Calculated properties

* a regular O atom (as a self-trapping site) near the interface of amorphous HfO2 on amorphous InGaZn4O7, 3.6 Å into the amorphous HfO2 from interface 2, at a site bonded to 3 Hf: HISS (remark: one site in one model; not converged with the cell's size; the same calculation in HSE06 missed its lab check) effective correlation energy U (charge +1) 0.19 eV
* diffusion of the interstitial O along the coincidence interface of Al-terminated θ-CuAl2(001) with TiN(001), matched at 1:4 surface cells, rotated by 0°, TiN strained by 0.3% and 0.3%: PBEsol (remark: the same calculation in r2SCAN missed its lab check; an idealized interface) migration barrier (along [010]) 1.94 eV, migration barrier (along [-100]) 1.94 eV, migration barrier in the easiest direction minus the bulk's 0.76 eV, migration barrier in the easiest direction minus the bulk's, plus the segregation energy 0.44 eV
* bond-breaking step CH₃OH* → CH₃O* + H* on chlorine-precovered ruthenium (0001), 5.9 Cl nm⁻², 1.02 nm² surface supercell: harmonic transition-state theory on optB88-vdW//rev-vdW-DF2 (remark: the same calculation in rev-vdW-DF2 missed its lab check on clean surfaces' barriers) log10 of the forward rate constant in s⁻¹ (200 °C) 4.5, log10 of the forward rate constant in s⁻¹ (300 °C) 6.1, log10 of the forward rate constant in s⁻¹ (400 °C) 7.2, log10 of the backward rate constant in s⁻¹ (300 °C, per site at unit coverages) 6.2
* single Ag adatom on β-Si3N4(10-10) with 4.5 NH2 and 4.5 NH per nm², not reacted with the substrate: r2SCAN+rVV10 (remark: this method missed its lab check) binding energy against the free atom (positive if bound) 0.72 eV
* gaseous Nb(NtBu)F, name: (tert-butylimido)fluoroniobium: binary-encounter-Bethe (BEB) theory on G0W0 levels//ωB97X-D3(BJ) (remark: not checked against measurements) peak total electron-impact ionization cross section 20.9 Å², electron energy at the peak of the ionization cross section 74 eV
* second intermediate in the aqueous cleavage of the In-P bond of In(OH)2(H2O)-PH2 (a cluster model of InP) by acetic acid, 3 further explicit waters, etchant at 1 mol/L, a path on which the metal first binds the new group; at this point: with the bond whole and a new group other than water on the metal: ωB97M-V/SMD//B3LYP-D4 In-P Wiberg bond order (bond to the leaving group) 0.94, intrinsic atomic orbital charge on the leaving P -0.24 e
* InN (P63mc) with Se on 2.78% of the N sites (8.9×10²⁰ cm⁻³), periodic array of neutral dopants, at the undoped r2SCAN lattice, no spin-orbit coupling: HSE06 on r2SCAN geometries (remark: not checked against measurements) dopant scattering potential for electrons (rms matrix element times cell volume, between states 0.55 Å⁻¹ apart and 1.44 eV from the band edge) 40 eV Å³
* Ga-Zn-O in the amorphous phase (Ga:Zn at. ratio 2:1), Zn atom (bonded to 4 O; 3.40 Å from the defect) at an O vacancy holding two H (charge +2; as one H on metal and a hydroxyl; the missing O was bonded to 2 Ga and 1 Zn; nearest metals Ga at 1.7 Å, Zn at 2.0 Å, Ga at 2.5 Å, Zn at 2.9 Å and Ga at 3.1 Å): HSE06 on r2SCAN geometries (remark: such values missed their lab check; a learned potential made the glass; includes a lasting rearrangement of the glass) quadrupole coupling C_Q of ⁶⁷Zn -22.2 MHz
* Si(NH₂)₂(OH)-NHSiH₃ + H2O reaction in aqueous solution (Si–N cleavage, silicon nitride cluster model), in neat water with 2 additional explicit waters, associative route: PBE0-D3(BJ)/SMD//B3LYP-D4 (remark: this method missed its lab check; ωB97M-V's Si-N barriers are far below those from measured etch rates) Gibbs energy barrier at 25 °C (largest rise from the reactants or any minimum reached first) 54.9 kJ/mol, log10 of the Eyring rate per bond in s⁻¹ (25 °C, in pure water) 3.2
* sinoite (Si₂N₂O), B atom occupying a Si lattice site adjacent to a C atom occupying a N lattice site, charge 0, atom: Si with 1 O at 1.62 Å, 2 N at 1.71 to 1.72 Å and 1 C at 1.87 Å, 1.9 Å from the defect: PBEsol ΔSCF on r2SCAN geometries (remark: such values missed their lab check; the frozen core may make Si's shifts 10 to 20% too large; less sure, as charge may have moved towards the hole) core-level Si 2p binding-energy shift (relative to the perfect crystal) -0.36 eV
* pristine AlN(10-10), ordered monolayer of the thiol C7H8S (R-SH → RS* + H*, R = benzyl, H* on a surface anion), 3.24 molecules/nm², 1 per cell: BEEF-vdW on rev-vdW-DF2 geometries (remark: this kind of calculation missed its lab check; such changes were mostly too negative) change in work function on coating (the step in the vacuum level, with no band bending) -0.64 eV
* amorphous SiOC (9 at.% C, no H, modeled as Si₄₂C₁₀O₆₄), reaction Si-C + H2S → Si-SH + H-C of one molecule with one Si-C bond, average of 3 typical bonds: r2SCAN+rVV10 (remark: barely checked against measurements; the glass is a bond-switching model; probably about 0.2 eV too low, to judge by coupled cluster on molecules; many such bonds gave no path) transition-state energy (relative to the free gas and the empty glass) 2.69 eV, activation barrier (from the molecule's lowest state beside the bond) 3.13 eV
* a-In–Ga–Zn–O with cation ratio In:Ga:Zn = 2:1:2, O atom (neighbours Ga at 1.87 Å (which has 4 O), In at 2.06 Å (4 O), In at 2.09 Å (5 O)), pristine structure from quench run 7, 1 eV line broadening, absolute energy scale set by the measured peak of ZnO: r2SCAN with half a core hole (remark: not checked against measurements; a learned potential made the glass) peak cross-section of the O K-edge absorption (1st of 2 peaks) 0.81 Mb, peak cross-section of the O K-edge absorption (2nd of 2 peaks) 1.14 Mb
* argutite (GeO₂), Co atom occupying a Ge lattice site, charge -2, spin 3/2, about D2h symmetry, nucleus: O with 2 Ge at 1.81 Å and 1 Co at 2.01 Å, 2.01 Å from the atom with the most spin, mean of 2 alike: HSE06 net p spin on the atom (in its PAW sphere) 0.027 electrons
* CH₃CHOH on Rh(111) with 2.5 Me-amd nm⁻² preadsorbed, 1.57 nm² cell, Me-amd: N,N'-dimethylacetamidinate: rev-vdW-DF2 (remark: this method missed its lab check on clean surfaces) formation energy (against CH4(g), H2O(g) and H2(g)) 1.34 eV
* polar orthorhombic (Pca21) HfO2 with Ba on 6.25% of the cation sites and compensating vacancies on 3.12% of the O sites, (111) film at +2% biaxial strain, one quasi-random Hf30Ba2O62 cell, single domain, axis 1 the long one and 3 along the polarization as counted from fluorite: r2SCAN+rVV10 (remark: not checked against measurements) elastic constant C11 281 GPa, elastic constant C22 344 GPa, elastic constant C33 365 GPa, elastic constant C23 108 GPa, elastic constant C13 86 GPa, elastic constant C12 99 GPa
* wurtzite GaN, Ge atom occupying a Ga lattice site adjacent to a Mn atom occupying a Ga lattice site, charge +1, spin 2, about C1 symmetry, nucleus: Ga with 4 N at 1.93 to 1.97 Å, 3.18 Å from the atom with the most spin: PBEsol on HSE06 geometries quadrupole coupling eQVzz/h of ⁶⁹Ga 7.42 MHz, net spin on the atom (in its Voronoi cell) 0.013 electrons
* reaction Al(MeCp)* → Al* + (MeCp)* on Al-terminated D023-ZrAl3(110): harmonic transition-state theory on RPBE//rev-vdW-DF2 (remark: DFT didn't follow the whole path) log10 of the forward rate constant in s⁻¹ (200 °C) 4.7, log10 of the forward rate constant in s⁻¹ (300 °C) 6.1, log10 of the forward rate constant in s⁻¹ (400 °C) 7.0, log10 of the backward rate constant in s⁻¹ (300 °C, per site at unit coverages) 6.3, log10 of the reaction probability per collision from the gas (300 °C) -1.4
* ZnTe (space group F-43m, No. 216), fully relaxed (111)[-1-12] shear deformation: PBEsol (remark: not checked against measurements) engineering shear strain at the peak stress 35 %
* amorphous In-Ga-Zn oxide (In:Ga:Zn = 1:3:2), O atom (bonded to 2 Ga and 1 Zn; 2.78 Å from the defect) at an O vacancy holding two H (charge +2; as one H on metal and a hydroxyl; the missing O was bonded to 1 Ga and 3 Zn; nearest metals Zn at 1.8 Å, Zn at 1.9 Å, Ga at 2.2 Å, Zn at 2.9 Å and Ga at 3.3 Å): LAK on r2SCAN geometries (remark: such values missed their lab check; a learned potential made the glass) quadrupole coupling C_Q of ¹⁷O 5.76 MHz
* hydroxylated α-Al2O3(0001), with 15.3 bridging OH per nm², gain peak (mostly the O-H stretch of hydrogen-bonded OH bonded to two Al and Hf; the lower in wavenumber of 2 such) in the infrared difference spectrum (after less before, reacting groups only, field normal to the surface, 20 cm-1 line width) of the step O-H* + Hf(OMe)4 → O-Hf(OMe)3* + MeOH, 1.4 nm² cell: r2SCAN+rVV10 (remark: not checked against measurements; the product may have lower forms) infrared intensity gained (per cell, as that of one line of the same height) 1.8 km/mol
* Al vacancy near the heterointerface of Al₀.₂₅Ga₀.₇₅N grown pseudomorphically on GaN(0001), Al₀.₂₅Ga₀.₇₅N side of interface 2, which is the N-polar (000-1) face of GaN, 6.1 Å in, 4 N nearest neighbours: HSE06 (remark: one site in one model) net spin moment (charge state -1) 2 μB, shortest distance across the vacancy, N-N (charge state -1) 3.42 Å, largest Hirshfeld spin of one atom, on N (charge state -1) 0.74 μB
* NbC (space group Fm-3m), in shear on (110) along [1-10], other stresses relaxed: r²SCAN (remark: past the first instability in r2SCAN) volume change (at 10.5% shear strain) 1.7 %, volume change (at 14% shear strain) 2.9 %, volume change (at 17.5% shear strain) 4.5 %, volume change (at 21% shear strain) 6.2 %, volume change (at 24.5% shear strain) 8.0 %, volume change (at 28% shear strain) 9.8 %
* monoclinic HfO2 (space group P21/c), Ba on Hf's site next to Nb on Hf's site, in its lowest form at each charge: DD-r2SCAN (remark: the pair may not be bound; the supercell may bias an open shell's anisotropy; not checked against measurements) slope of the formation energy with tensile biaxial strain in the (001) plane (charge -3, Fermi level at the valence band top) -510 meV/%, slope of the formation energy with tensile strain under uniaxial stress along [100] (charge -3, Fermi level at the valence band top) -253 meV/%
* a-In–Ga–Zn–O with cation ratio In:Ga:Zn = 1:2:1, O atom (neighbours Ga at 1.84 Å (which has 3 O), Ga at 1.88 Å (5 O), Zn at 2.01 Å (4 O), Zn at 2.49 Å (5 O); 4.88 Å from the defect) at an O vacancy holding one H (charge 0; as H on metal; the missing O was bonded to 1 In and 2 Ga; nearest metals Ga at 1.8 Å, Ga at 2.3 Å, Ga at 3.1 Å, In at 3.4 Å and Ga at 3.5 Å): HSE06 on r2SCAN geometries (remark: a learned potential made the glass; this form is never the stable one in HSE06) net s spin on the atom (in its PAW sphere) 0.010 electrons, net p spin on the atom (in its PAW sphere) 0.070 electrons
* zinc-blende AlP (space group F-43m, No. 216), H in an interstitial position, -1 charge state, excluding phonon scattering by free carriers: HSE06 (partly with r2SCAN force constants) + T-matrix and Boltzmann transport (remark: the same calculation in r2SCAN missed its lab check on dopants that give free carriers; the defect's scattering is probably a little low; rough, as an atom is too loosely held to be harmonic) threshold defect concentration (lowering the lattice thermal conductivity at 300 K by 10%) 2.7e+18 cm⁻³, threshold defect concentration (lowering the lattice thermal conductivity at 300 K by 50%) 6.6e+19 cm⁻³
* amorphous InGaZnO₄ with 6.9 OH/nm², band of the Al-O stretch of O bonded to Al, Ga and In (mixed with the In-O stretch of O bonded to Al, Ga and In; one mode per cell) at the reacting site after the step O-AlMe(OiPr)* + H2O → O-Al(OH)(OiPr)* + CH4 (earlier: AlMe2(OiPr) monomer binds at O-H and loses Me as CH4), 1.2 nm² supercell: rev-vdW-DF2 (remark: such values missed their lab check in r2SCAN+rVV10; one small patch, and a learned potential made the glass; the product may have lower forms) harmonic wavenumber 727 cm-1
* the reaction CCHCHCC* → CCHCHC* + C* on Al/Ru-terminated RuAl(110): rev-vdW-DF2 (remark: not checked against measurements) reaction energy (each species adsorbed separately) -0.14 eV
* InP(110) clean surface, reaction H2 → H* + H* (dissociative adsorption), surface cell area 1.47 nm²: r2SCAN+rVV10 (remark: this method missed its lab check on barriers) activation barrier (from the adsorbed state) 1.46 eV, transition-state energy (relative to the separated reactants) 1.36 eV, reverse barrier 1.21 eV, overall barrier (largest rise from any state to a later one) 1.46 eV
* cubic GaAs, Mn in an interstitial position, defect charge +2, spin moment 5 μB, concentration 1·10²⁰ cm⁻³, neglecting scattering by free electrons and holes: HSE06 (partly with r2SCAN force constants) + T-matrix and Boltzmann transport (remark: the same calculation in r2SCAN missed its lab check on dopants that give free carriers; the defect's scattering is probably a little low; leaves out scattering by the defect's spin or reorientation) mean phonon-defect scattering rate from the force-constant change alone (0.5 THz) 0.0040 ns⁻¹, mean phonon-defect scattering rate from the force-constant change alone (1 THz) 0.088 ns⁻¹, mean phonon-defect scattering rate from the force-constant change alone (1.5 THz) 0.98 ns⁻¹, mean phonon-defect scattering rate from the force-constant change alone (2 THz) 20 ns⁻¹, mean phonon-defect scattering rate from the force-constant change alone (3 THz) 42 ns⁻¹, mean phonon-defect scattering rate from the force-constant change alone (4 THz) 49 ns⁻¹
* Ga₂O₃ (amorphous), hydroxyl's O at an O vacancy holding two H (charge +2): r²SCAN (remark: such values missed their lab check; a learned potential made the glass) size of the quadrupole coupling C_Q of ¹⁷O (mean over 8 sites) 6.08 MHz, size of the quadrupole coupling C_Q of ¹⁷O (lowest of 8 sites) 4.71 MHz, size of the quadrupole coupling C_Q of ¹⁷O (highest of 8 sites) 7.91 MHz, scatter (1σ) of the size of the quadrupole coupling C_Q of ¹⁷O (over 8 sites) 1.21 MHz
* vanadium on W's site in free-standing monolayer WSi2N4: HSE06 most stable charge with Fermi level in mid gap -1 e, highest stable charge 0.00 e, lowest stable charge -1 e